With DFT-r2SCAN, we obtain for Si: the Si(001) surface with 1 B, 1 Cl and 2 Si added, structure 7a0290 an energy from the start of -0.25 eV.